Q: What does PBEsol give for the (10-10) hexagonal Mn5Rh surface (P-62m) (11.3 Å film)?
A: The average nearest-neighbor distance is 2.358 Å, the slab thickness between the outermost nuclei is 9.765 Å and the shortest interatomic distance is 2.198 Å.

Task: estimate the r²SCAN result for a neutral Te monovacancy in monoclinic LaTeO4F (C2/m) (28-atom cell, from the pure elements).
Answer: ΔE_f 6.02 eV